Simulation summary

Crystal & System & Functional & Remark & Total-energy difference (this phase minus rutile) [meV per formula unit] \\
\hline
anatase TiO2 supercell of 8 formula units with 2 Ti replaced by Ca and 2 O vacancies & most stable configuration found, fully relaxed cell & HSE06 on r2SCAN+rVV10 geometries & the same calculation in r2SCAN+rVV10 missed its lab check; the rutile cell is probably only metastable; the rutile cell is partly reconstructed; the anatase cell is probably only metastable; the anatase cell is partly reconstructed; these methods wrongly put other TiO2 phases below rutile & -214.0 \\
TiO2 (α-PbO2 prototype, 8 f.u.) with 2 Sc-for-Ti and 2 Ta-for-Ti substitutions & most stable configuration found, fully relaxed cell & GGA-PBEsol & the same calculation in r2SCAN+rVV10 missed its lab check; these methods wrongly put other TiO2 phases below rutile; the α-PbO2-type cell's phonons weren't tested & -59.9 \\
α-PbO2-type (TiO2)_16 cell with 2 × Lu_Ti and 1 × V_O & most stable configuration found, fully relaxed cell & HSE06 on r2SCAN+rVV10 geometries & the same calculation in r2SCAN+rVV10 missed its lab check; the rutile cell can't hold a distortion that may lower it; the α-PbO2-type cell is partly reconstructed; these methods wrongly put other TiO2 phases below rutile; the α-PbO2-type cell's phonons weren't tested & -6.4 \\
anatase cell of 16 TiO2 units in which bismuth replaces 2 of the titanium atoms and 1 oxygen atom is missing & most stable configuration found, fully relaxed cell & GGA-PBEsol & the same calculation in r2SCAN+rVV10 missed its lab check; the rutile cell can't hold a distortion that may lower it; the anatase cell is partly reconstructed; these methods wrongly put other TiO2 phases below rutile & -60.1 \\
anatase TiO2 with 1 Ba for Ti and 2 interstitial H in 8 formula units & lowest arrangement found, stress-free & GGA-PBEsol & the same calculation in r2SCAN+rVV10 missed its lab check; the rutile cell is partly reconstructed; these methods wrongly put other TiO2 phases below rutile & -106.5 \\
TiO2:Ca,F (α-PbO2 structure, 1 Ca_Ti and 2 F_O per cell of 16 f.u.) & most stable configuration found, fully relaxed cell & HSE06 on r2SCAN+rVV10 geometries & the same calculation in r2SCAN+rVV10 missed its lab check; the rutile cell can't hold a distortion that may lower it; these methods wrongly put other TiO2 phases below rutile; the α-PbO2-type cell's phonons weren't tested & -12.3 \\
brookite TiO2 with 1 Zn for Ti and 1 O vacancy in 8 formula units & lowest arrangement found, stress-free & HSE06 on r2SCAN+rVV10 geometries & the same calculation in r2SCAN+rVV10 missed its lab check; these methods wrongly put other TiO2 phases below rutile; the brookite cell's phonons weren't tested & -36.7 \\
TiO2 (α-PbO2 prototype, 8 f.u.) with 1 In-for-Ti and 1 V-for-Ti substitutions & most stable configuration found, fully relaxed cell & HSE06 on r2SCAN+rVV10 geometries & the same calculation in r2SCAN+rVV10 missed its lab check; these methods wrongly put other TiO2 phases below rutile; the α-PbO2-type cell's phonons weren't tested & -31.8 \\
anatase cell of 8 TiO2 units in which aluminum replaces 2 of the titanium atoms and chlorine replaces 2 of the oxygen atoms & most stable configuration found, fully relaxed cell & HSE06 on r2SCAN+rVV10 geometries & the same calculation in r2SCAN+rVV10 missed its lab check; these methods wrongly put other TiO2 phases below rutile & -76.2 \\
anatase TiO2 supercell of 16 formula units containing 3 substitutional Ga (Ti site) and 1 interstitial Ga & most stable configuration found, fully relaxed cell & DFT-LDA & the same calculation in r2SCAN+rVV10 missed its lab check; the rutile cell can't hold a distortion that may lower it; these methods wrongly put other TiO2 phases below rutile & 20.1 \\
anatase TiO2 supercell of 12 formula units containing 3 substitutional Sc (Ti site) and 1 interstitial Sc & most stable configuration found, fully relaxed cell & HSE06 on r2SCAN+rVV10 geometries & the same calculation in r2SCAN+rVV10 missed its lab check; the rutile cell can't hold a distortion that may lower it; these methods wrongly put other TiO2 phases below rutile & -120.0 \\
anatase TiO2 co-doped with 1 Ba substituting for Ti and 2 interstitial H per 16 formula units & most stable configuration found, fully relaxed cell & DFT-LDA & the same calculation in r2SCAN+rVV10 missed its lab check; the rutile cell is partly reconstructed; the rutile cell can't hold a distortion that may lower it; these methods wrongly put other TiO2 phases below rutile & -85.4 \\
anatase cell of 12 TiO2 units in which yttrium replaces 2 of the titanium atoms and 1 oxygen atom is missing & most stable configuration found, fully relaxed cell & HSE06 on r2SCAN+rVV10 geometries & the same calculation in r2SCAN+rVV10 missed its lab check; the rutile cell can't hold a distortion that may lower it; these methods wrongly put other TiO2 phases below rutile & -93.5 \\
α-PbO2-type (TiO2)_8 cell with 1 Ti → Zr & under stress-free conditions & HSE06 on r2SCAN+rVV10 geometries & the same calculation in r2SCAN+rVV10 missed its lab check; these methods wrongly put other TiO2 phases below rutile; the α-PbO2-type cell's phonons weren't tested & -25.0 \\
(Gd, Ta) co-doped anatase TiO2 (1 Gd_Ti + 1 Ta_Ti in 8 f.u.) & most stable configuration found, fully relaxed cell & r2SCAN+rVV10 & this method missed its lab check; these methods wrongly put other TiO2 phases below rutile & -25.4 \\
TiO2 (α-PbO2 prototype, 16 f.u.) with 1 Al-for-Ti and 1 V-for-Ti substitutions & most stable configuration found, fully relaxed cell & HSE06 on r2SCAN+rVV10 geometries & the same calculation in r2SCAN+rVV10 missed its lab check; these methods wrongly put other TiO2 phases below rutile; the α-PbO2-type cell's phonons weren't tested & -7.8 \\